DFT results

AgAuSn8 [C222, orthorhombic], (100) plane strained biaxially by +2%
functional: DFT-PBEsol
⟨σ∥⟩ (tension positive): 1.724 GPa

GeLi2Se3 [Imm2, orthorhombic], (001) plane strained biaxially by -1%
functional: TM
⟨σ∥⟩ (tension positive): -0.518 GPa

InAl3N4 [R3m], +3.6% biaxial strain in the (0001) plane, other dimensions held
functional: DFT-PBEsol
⟨σ∥⟩ (tension positive): 13.44 GPa

O6Sc2Sr3 [I4/mmm, tetragonal], (001) plane strained biaxially by -2.4%
functional: DFT-PBEsol
⟨σ∥⟩ (tension positive): -6.065 GPa

O3-CoNaO2 [R-3m, rhombohedral], +2% biaxial (0001) strain at constant perpendicular cell length
functional: DFT-PBEsol
remark: doubtful
⟨σ∥⟩ (tension positive): 7.722 GPa

As6Hf4PbSn [I-42m, tetragonal], +1.6% biaxial (100) strain at constant perpendicular cell length
functional: DFT-r2SCAN
⟨σ∥⟩ (tension positive): 3.951 GPa

TeZr [P4/nmm, tetragonal], (001) plane strained biaxially by -2.4%
functional: HSE06+D3(BJ)
⟨σ∥⟩ (tension positive): -6.300 GPa

As3B7P2Sb2 [R3m, rhombohedral], +3.6% biaxial (11-20) strain at constant perpendicular cell length
functional: DFT-PBEsol
⟨σ∥⟩ (tension positive): 10.87 GPa

Ge7SiSn4 [P3m1, trigonal], -3% biaxial (0001) strain at constant perpendicular cell length
functional: DFT-PBEsol
⟨σ∥⟩ (tension positive): -4.708 GPa

Ag3As11 [Cm, monoclinic], (001) plane strained biaxially by +1%
functional: DFT-r2SCAN
remark: doubtful: a label or description may not fit the structure that was computed
⟨σ∥⟩ (tension positive): 0.692 GPa

Al3Co4Ge [P4/mmm, tetragonal], (001) plane strained biaxially by -3%
functional: HISS
remark: doubtful
⟨σ∥⟩ (tension positive): -8.238 GPa

GaIn2Te3 [P-3m1, trigonal], (0001) plane strained biaxially by -2%
functional: DFT-r2SCAN
⟨σ∥⟩ (tension positive): -1.455 GPa

O5Sb2 [Fdd2, orthorhombic], (001) plane strained biaxially by +1%
functional: DFT-r2SCAN
remark: doubtful: two programs disagree under PBEsol
⟨σ∥⟩ (tension positive): 1.154 GPa

AgRh2Y3 [P4/mmm, tetragonal], (001) plane strained biaxially by +0.75%
functional: DFT-HSE06
⟨σ∥⟩ (tension positive): 1.292 GPa

F6In2Zr [P-3m1, trigonal], -3.6% biaxial (0001) strain at constant perpendicular cell length
functional: DFT (LDA)
⟨σ∥⟩ (tension positive): -2.763 GPa

Sn3Pb2Si3 [P3m1], +1% biaxial strain in the (10-10) plane
functional: optPBE-vdW
remark: doubtful: the k-mesh, or the interpolation on it, may be too coarse
⟨σ∥⟩ (tension positive): 0.717 GPa

Na [Im-3m], -1.5% biaxial strain in the (111) plane
functional: HISS
remark: doubtful: differences from other cells or methods may come from unequal k-meshes, smearings or other settings
⟨σ∥⟩ (tension positive): -0.296 GPa

O2Si [P2_1/c, monoclinic], (100) plane strained biaxially by +1.5%
functional: Vashishta (force field)
⟨σ∥⟩ (tension positive): 1.004 GPa

Sc4La3BiO12 [P1], +2% biaxial strain in the (001) plane, other dimensions held
functional: DFT-r2SCAN
⟨σ∥⟩ (tension positive): 5.440 GPa

orthorhombic Sb2Se3, (010) plane strained biaxially by -1%
functional: r²SCAN+D3(BJ)
⟨σ∥⟩ (tension positive): -0.466 GPa

BrF6Rb [R-3m, rhombohedral], (10-10) plane strained biaxially by -1.5%
functional: TM
⟨σ∥⟩ (tension positive): -0.870 GPa

ordered Si0.25Ge0.75O2 [P-4, tetragonal], +2.4% biaxial (001) strain at constant perpendicular cell length
functional: rigid-ion Morse (force field)
remark: doubtful
⟨σ∥⟩ (tension positive): 5.494 GPa

AgCu8 [I4/mmm, tetragonal], (001) plane strained biaxially by +1.6%
functional: DFT-r2SCAN
⟨σ∥⟩ (tension positive): 1.589 GPa

O3W [P-42_1m, tetragonal], -2.25% biaxial (100) strain at constant perpendicular cell length
functional: TM
⟨σ∥⟩ (tension positive): 1.701 GPa

AgCuGeS2Te [Cm, monoclinic], +3% biaxial (010) strain at constant perpendicular cell length
functional: DFT-r2SCAN
⟨σ∥⟩ (tension positive): 3.678 GPa

CdGeO4Pb [Pmc2_1, orthorhombic], (100) plane strained biaxially by +1.6%
functional: MACE-MPA-0 (machine-learned potential)
⟨σ∥⟩ (tension positive): 2.491 GPa

rhombohedral BaBiO3 [R-3], +1.5% biaxial strain in the (11-20) plane
functional: DFT-HSE06
⟨σ∥⟩ (tension positive): 2.116 GPa

MoO8V2 [Cmm2, orthorhombic], (001) plane strained biaxially by -2%
functional: DFT-r2SCAN
remark: doubtful: two programs disagree under PBEsol
⟨σ∥⟩ (tension positive): -5.806 GPa

ordered SnS0.25Se0.25Te0.5 [R3m, rhombohedral], (11-20) plane strained biaxially by +3.6%
functional: revPBE0
⟨σ∥⟩ (tension positive): 1.470 GPa

S2Sb2Se [R-3m, rhombohedral], (0001) plane strained biaxially by -1.5%
functional: optB86b-vdW
⟨σ∥⟩ (tension positive): -1.529 GPa

CdPb3Te4 [Pmmm, orthorhombic], (001) plane strained biaxially by -2%
functional: HISS+SOC
⟨σ∥⟩ (tension positive): -1.895 GPa

In4N2PSb [P3m1, trigonal], -3% biaxial (0001) strain at constant perpendicular cell length
functional: DFT-r2SCAN
⟨σ∥⟩ (tension positive): -5.542 GPa